Calculated properties

CoGaSe8V3 (space group No. 160), neutral Ga_{Se} center (next to 1 Co, 1 Ga and 2 V), 26 atoms per supercell, pure elements as reference by PBEsol => formation enthalpy 1.51 eV
Au2InSn, film with its surfaces parallel to the (11-20) planes, film thickness ~8 Å, plane indexed on the ordered lattice, Al replacing the outermost In atoms by PBEsol => density of states within about 0.2 eV of the Fermi energy 0.307 states/eV per atom
GaK (space group No. 62), neutral He_{i} center, Ga-rich limit, 32-atom supercell by r²SCAN => formation enthalpy 0.28 eV
CHf8N4 (space group No. 166), S_{N} center (site 2 of 2), 1-in-8 replacement by SevenNet-0 (machine-learned potential) => substitutional energy 1.80 eV